ILiO2 (C2/c) by DFT (PBEsol) (remark: without LO-TO splitting) => ω_max(Γ) 537 cm⁻¹
C7H7ClO4 (P-1), +1.5% biaxial strain in the (010) plane by HSE06+D3 => calculated direct band gap 3.951 eV
selenium (C222_1), +0.5% uniaxial strain parallel to [100] by rev-vdW-DF2 => longest Se–X distance (X = first-shell neighbor) 2.518 Å, mean lateral strain ε_lat 0.001 %
Co5IrSc6 (Cmmm) by DFT (PBEsol) => longitudinal sound speed in the polycrystalline material 5.544 km/s, vt (polycrystal) 2.934 km/s, Debye temperature from elastic constants 397.3 K